{"compound": "orthorhombic NaAuPb", "space_group": "Imm2, No. 44", "method": "r²SCAN", "total magnetic moment per atom [Bohr magnetons per atom]": 0.00}
{"compound": "cubic TaO₃", "space_group": "Pm-3m, No. 221", "method": "r²SCAN", "total magnetic moment per atom [Bohr magnetons per atom]": 0.25}
{"compound": "NaCu4As", "space_group": "Cmcm", "method": "r2SCAN+rVV10", "total magnetic moment per atom [Bohr magnetons per atom]": 0.00}
{"compound": "trigonal TlBaBiCl₆", "space_group": "P3, No. 143", "method": "r2SCAN+rVV10", "total magnetic moment per atom [Bohr magnetons per atom]": 0.00}
{"compound": "rhombohedral Li₅Mg₃Pd₅Ge₅", "space_group": "R3m, No. 160", "method": "GGA-PBEsol", "total magnetic moment per atom [Bohr magnetons per atom]": 0.00}
{"compound": "cubic La₃Sc", "space_group": "Pm-3m, No. 221", "method": "r2SCAN+rVV10", "total magnetic moment per atom [Bohr magnetons per atom]": 0.00}
{"compound": "tetragonal Mg₃TiC", "space_group": "P4/mmm, No. 123", "method": "r²SCAN", "total magnetic moment per atom [Bohr magnetons per atom]": 0.00}
{"compound": "Hf2Zr3Ir3N", "space_group": "P4/mmm", "method": "r²SCAN", "total magnetic moment per atom [Bohr magnetons per atom]": 0.00}
{"compound": "rhombohedral Lu₂NbMoC₄", "space_group": "R-3m, No. 166", "method": "r²SCAN", "total magnetic moment per atom [Bohr magnetons per atom]": 0.00}
{"compound": "trigonal Ca₂Ag₂Sn₂Te₅", "space_group": "P-3m1, No. 164", "method": "r2SCAN+rVV10", "total magnetic moment per atom [Bohr magnetons per atom]": 0.00}
{"compound": "orthorhombic ordered In₀.₅Ga₀.₅S", "space_group": "Pmn2₁, No. 31", "method": "r2SCAN+rVV10", "total magnetic moment per atom [Bohr magnetons per atom]": 0.00}
{"compound": "orthorhombic LaScSe₃", "space_group": "Pnma, No. 62", "method": "r²SCAN", "total magnetic moment per atom [Bohr magnetons per atom]": 0.00}